DFT results

Copper at the tin position in rutile SnO<sub>2</sub> (#136) (charge 0, spin 3/2, about C2v symmetry, nucleus: Sn with 6 O at 2.05 to 2.08 Å, 3.58 Å from the atom with the most spin, mean of 2 alike) was studied in hybrid DFT (HSE06) (remark: the ground state is unsure; the isotropic part lacks core polarization), where its isotropic ¹¹⁹Sn hyperfine coupling constant A<sub>iso</sub> equals 14.3 MHz and its axial component b of the tin-119 hyperfine tensor (A∥ = A<sub>iso</sub> + 2b) equals -1.88 MHz.